Formula  Symmetry  System  Theory  Remark  Longest distance from Mn to its first shell of neighbours [Å]  Strain normal to the (001) plane [%]
CoIrMn₂  C2/m, monoclinic  +3% biaxial strain parallel to (001)  DFT (PBEsol)  not the ground state  2.637  -2.146
Ti₂CuMnY₄O₁₂  P1̄, triclinic  -1.5% biaxial strain parallel to (001)  DFT (PBE)  -  2.226  1.572